monoclinic Ti4RuPtSi4 (titanium ruthenium platinum silicide) (#12)
functional: HSE06
density of states within about 0.4 eV of the Fermi level: 0.525 states/eV per atom
shear modulus (Hill average): 98.49 GPa
Young's modulus (Hill average): 251.4 GPa
highest zone-centre vibration of the computed cell: 513.5 cm⁻¹
energy of mixing from Ti2RuSi2 and Ti2PtSi2 in the Immm structure: 5.897 meV/atom
Poisson's ratio (Hill average): 0.276

trigonal Li3CuAg2At6 (#157)
functional: HSE06
formation energy: -0.98 eV/atom

trigonal Sc6O (scandium oxide) (#162), -4.5% strain along the [0001] axis, no transverse cell relaxation
functional: HSE06
remark: without LO-TO splitting
highest zone-center phonon frequency: 371 cm-1

Zr3S2Se4 (P-3m1)
functional: rVV10
remark: without LO-TO splitting
highest zone-center phonon frequency: 307 cm-1

tetragonal ordered HgSn0.5Si0.5As2 (#82), +2% isotropic strain within the (001) plane
functional: PET-MAD-S 1.6 (machine-learned potential)
remark: without LO-TO splitting
highest zone-center phonon frequency: 353 cm-1

tetragonal magnesium boron nitride (#123)
functional: r2SCAN
remark: doubtful
hole mass (harmonic mean over directions): 0.836 m_e

hexagonal Ti4SnPN2 (#187)
functional: HSE06
volume: 13.0 Å³/atom

tetragonal Ag2AuTlTiSe4 (#111), in the Ag2AuTlTiS4 lattice
functional: HSE12
remark: without LO-TO splitting
highest zone-center phonon frequency: 333 cm-1

4H-zinc sulfide (#186), +2.4% strain along the [11-20] axis, no transverse cell relaxation
functional: PET-OMat-S (machine-learned potential)
energy relative to the unstrained cell: 4.248 meV/atom
uniaxial stress, positive in tension: 2.721 GPa

hexagonal RbCdSb (rubidium cadmium antimonide) (#194), in the CsCdSb lattice
functional: PBEsol+D3(BJ)
remark: doubtful: the gap is so narrow that the bands may be crossed or inverted
calculated smallest direct gap: 0.111 eV

trigonal HfZrSnTe6 (hafnium zirconium tin telluride) (#149)
functional: HSE06+D3(BJ)
lowest optical phonon at the zone centre (negative if imaginary): 34.29 cm⁻¹

orthorhombic Ga2NSb (#26), under 4 GPa
functional: PBEsol
remark: without LO-TO splitting
highest zone-center phonon frequency: 586 cm-1

Mg2Zn3Se2Te3 (R3m)
functional: HSE06
formation energy: -0.88 eV/atom

rhombohedral ordered Sn0.2Ge0.2Si0.6 (#160)
functional: PET-OMat-S (machine-learned potential)
formation energy: 0.11 eV/atom

monoclinic Cd3In2GaP3Se3 (#8), -0.8% isotropic strain within the (010) plane
functional: r2SCAN
volume: 25.8 Å³/atom

trigonal Ga4Al2Sb3P3 (#156)
functional: HSE06
calculated band gap: 0.24 eV